DFT results

At the r²SCAN+rVV10 level, the reaction Si3H8(g) → Si2H5* + SiH3* (dissociative adsorption) at the two atoms of the upper terrace's last dimer (bare Si and bare Si) on stepped Si(001)-(2×1) with rebonded SB steps, H-terminated except at the reaction site (4.73 nm² supercell) shows a Si-Si distance at the transition state (a bond that the reaction forms, shorter of two) of 2.62 Å, a Si-Si distance at the transition state (a bond that the reaction forms, longer of two) of 2.88 Å, a R(Si-Si) in the transition-state geometry, bond broken of 2.49 Å and a lower bound on ν‡ (imaginary mode, absolute value) of 145 cm⁻¹.